The band of the antisymmetric Si-O stretch of O bonded to two Si (one mode per cell) at the reacting site before the step O-SiMe3* + Al2Me6 → O-Al2Me5* + SiMe4 (earlier: SiMe3(NMe2) binds at O-H and loses NMe2 as HNMe2) on α-cristobalite SiO2(101) with 4.9 single silanols per nm² (1.6 nm² cell) was studied in r²SCAN+rVV10, where its d_avg of the bonds involved in the stretching mode equals 1.626 angstrom and its Cartesian harmonic force constant k coupling the two atoms along their bond equals 25.6 eV/Å².